DFT results

At the PET-OMat-S (machine-learned potential) level, Cu7 Pt3 (#12) shows a formation energy from the elements of -0.14 eV atom⁻¹.
At the GGA-PBEsol level, Hg3 S2 Te1 (#9) shows a polycrystalline shear modulus in the Voigt-Reuss-Hill approximation of 14.48 GPa, a Young's modulus (Voigt–Reuss–Hill average) of 39.79 GPa, an isotropic Poisson ratio (VRH) of 0.374, a longitudinal wave speed c$_{L}$ in a polycrystal of 3.043 km s⁻¹, a transverse elastic wave velocity in the polycrystal of 1.365 km s⁻¹ and a Debye temperature derived from elastic moduli of 150.5 K.
According to HISS, the (100) surface of Sr2Sc2Bi2S (I4/mmm) (9.7 Å film) (remark: doubtful: it includes the strain energy of another functional's geometry) has a γ$_{surf}$ of 0.59 J m⁻².
According to rev-vdW-DF2, C at the P position (next to 3 Al and 1 In) in Al1 As4 In5 P2 (#156) (1 out of 8) has a calculated highest occupied to lowest unoccupied eigenvalue gap of 0.000 eV.